At the hybrid DFT (HSE06) level, Li on Al's site next to Si on Al's site in wurtzite AlN (P63mc) (charge 0, spin 1/2, about C1 symmetry, nucleus: N with 3 Al at 1.88 to 1.89 Å and 1 Li at 2.36 Å, with the most spin) shows an isotropic part of the nitrogen-14 hyperfine tensor of 22.2 MHz, a dipolar hyperfine coupling T of ¹⁴N (A∥ = A_iso + 2T) of 34.8 MHz, a quadrupolar coupling constant C_Q for nitrogen-14 of 5.38 MHz, an electric field gradient asymmetry parameter of 0.02, a spin-up minus spin-down electron count in the atom's Voronoi cell of 0.744 electrons and an atomic s spin population ρ_s (PAW sphere) of 0.017 electrons.